Computed values

When an O atom (bonded to 3 In and 1 Zn at 1.93 to 2.21 Å) in a-In–Ga–Zn–O with cation ratio In:Ga:Zn = 10:1:1 (quenched structure 2, no defects) is calculated with LAK on r²SCAN geometries (remark: such values missed their lab check; a learned potential made the glass), the quadrupole coupling C_Q of ¹⁷O is -1.93 MHz. When Si(OEt)4 adsorbed on bare α-quartz SiO2(0001), closed by siloxane bridges (not dissociated, surface concentration 0.70E14 cm-2) is calculated with HSE06-D3//r²SCAN+rVV10 (remark: not checked against measurements), the adsorption energy (negative if bound) is -0.86 eV. We ran one-shot HSE06 on r²SCAN+rVV10 orbitals and geometries on an unsupported 6-cation-layer HfO2 (110) slab cleaved from the tetragonal P42/nmc phase (orientation referred to a 3.6 Å × 3.6 Å × 5.2 Å cell, 2×1 periodic cell, uncovered faces, symmetry kept fixed) (remark: not checked against measurements; keeps its phase only while its symmetry is held) and found that its surface energy (mean of both faces) is 1.9 J/m2 and its energy relative to the bulk monoclinic (P21/c) phase is 660.0 meV per cation. We ran ωB97M-V//ωB97X-D3(BJ) on gaseous Si(OEt)2 (name: diethoxosilicon) and found that its change in the cation's energy on relaxing from the neutral's geometry is -0.70 eV. We ran r²SCAN+rVV10 on a free-standing (111) film of 2 cation layers cut from cubic (Fm-3m) ZrO2 (bare, held to its symmetry) (remark: this method missed its lab check; keeps its phase only while its symmetry is held) and found that its change from the bulk in the spacing between cation layers 1 and 2 (counted from the surface, mean of both faces) is -2.9 %. We ran r²SCAN+rVV10 on the reaction H* + H* → H2(g) (recombinative desorption) at neighbouring atoms of two dimers in one row (Si-H and Si-H) on otherwise clean (001) surface of Si0.5Ge0.5, 2×1 reconstructed (surface cell area 2.46 nm²) (remark: one random arrangement of the alloy) and found that its H-H distance at the transition state (a bond that the reaction forms) is 0.88 Å, its Si-H distance at the transition state (a bond that the reaction breaks, shorter of two) is 1.95 Å, its Si-H distance at the transition state (a bond that the reaction breaks, longer of two) is 2.05 Å and its lower bound on the transition state's imaginary frequency is 264 cm-1. When the reaction SiH3(NSi2H6) → SiH3* + NSi2H6* (opening one of the surface's Si-Si bonds) on Si(100) (2×1) reconstructed surface with every dimer atom capped by one H (1.18 nm² surface unit cell) is calculated with ωB97M-V//r²SCAN+rVV10 (remark: r2SCAN+rVV10 missed its lab check on barriers), the activation barrier (from the adsorbed state) is 1.89 eV and the transition-state energy (relative to the separated reactants) is 1.30 eV. We ran rev-vdW-DF2 on MoO(H2O)(NH2) adsorbed on the Mo/N-terminated (001) surface of β-Mo2N and found that its shortest bond from adsorbate Mo to surface Mo is 2.59 Å, its shortest bond from adsorbate N to surface Mo is 2.16 Å, its shortest bond from adsorbate O to surface Mo is 2.01 Å, its Mo-N bond length within the adsorbate is 2.12 Å, its N-H bond length within the adsorbate is 1.03 Å and its longest Mo-O bond length within the adsorbate is 2.31 Å. When AlBr on the (321) surface of molybdenum is calculated with RPBE//rev-vdW-DF2 (remark: the same calculation in rev-vdW-DF2 missed its lab check; some starts fell apart, so it may be short-lived), the adsorption energy (negative if bound) is -3.16 eV and the formation energy (against Al(s), HBr(g) and H2(g)) is -2.85 eV. We ran rev-vdW-DF2 on CH2C(CH2)N adsorbed on Ni-terminated δ-Ni2Si(100) (axes b < a < c) (remark: this method missed its lab check) and found that its formation energy (against CH4(g), NH3(g) and H2(g)) is 3.07 eV. When the reaction [C6H17N2Si]* + RuCp2 → C5H5* + [C6H17N2Si]Ru(C5H5)* (RuCp2 = bis(cyclopentadienyl)ruthenium) at a full inhibitor layer of bis(dimethylamino)dimethylsilane (bound by SiMe2(NMe2)2 → SiC6H17N2* + ½ H2; 1.9 per nm²) on clean (0001) facet of Ru (1.57 nm² surface unit cell, gas-phase pressure of 10 Pa) is calculated with transition-state theory on r²SCAN+rVV10 (remark: not checked against measurements; an unconfirmed saddle; with estimated vibrations), the log10 of the prefactor of the reaction from the adsorbed state in s⁻¹ (250 °C) is 12.1 and the log10 of the rate constant of the reaction from the adsorbed state in s⁻¹ (250 °C) is -10.1. When a single Rh adatom at a close-packed step of Cu(100) is calculated with RPBE (remark: the same calculation in r2SCAN+rVV10 missed its lab check on barriers; the adatom is metastable, as it's lower once it enters or rearranges the surface), the hopping barrier on the upper terrace is 0.864 eV, the hopping barrier along the step's foot is 0.430 eV, the barrier for descending the step by a hop, from its upper edge is 1.371 eV, the Ehrlich-Schwoebel barrier by a hop (descent saddle less terrace saddle) is 0.486 eV, the barrier for descending the step by exchange, from its upper edge is 0.470 eV and the Ehrlich-Schwoebel barrier by exchange (descent saddle less terrace saddle) is -0.415 eV. We ran r2SCAN on an O atom (bonded to 2 Ga and 1 Zn; 3.20 Å from the defect) at an O vacancy (charge +2; the missing O was bonded to 2 Ga and 1 Zn; nearest metals Ga at 1.9 Å, Ga at 2.0 Å, Zn at 2.2 Å, Zn at 3.1 Å and Ga at 3.2 Å) in a-Ga-Zn-O (cation ratio Ga:Zn = 1:1) (remark: such values missed their lab check; a learned potential made the glass) and found that its quadrupole coupling C_Q of ¹⁷O is 5.22 MHz and its field-gradient asymmetry η is 0.37. We ran scalar-relativistic r²SCAN on an isolated pair of neutral La and Hg atoms (lowest electronic state found) and found that its energy of the next electron configuration found above the lowest (2 Å apart) is 0.25 eV, its energy of the next electron configuration found above the lowest (2.2 Å apart) is 0.33 eV, its energy of the next electron configuration found above the lowest (2.4 Å apart) is 0.41 eV, its energy of the next electron configuration found above the lowest (2.6 Å apart) is 0.30 eV, its energy of the next electron configuration found above the lowest (2.8 Å apart) is 0.20 eV and its energy of the next electron configuration found above the lowest (3 Å apart) is 0.12 eV. When the reaction H(g) → H(surface) on monolayer MoS2, after adsorbing 1.4 H per nm² (1.40 nm² cell) is calculated with r²SCAN+rVV10 (remark: not checked against measurements), the mean reaction energy (from zero up to this coverage) is -0.84 eV. When the gas-phase dissociation TiCpMe3 → TiMe3 + Cp is calculated with B2GP-PLYP-D3(BJ)//ωB97X-D3(BJ) (remark: not checked against measurements), the bond dissociation energy at 0 K is 4.03 eV.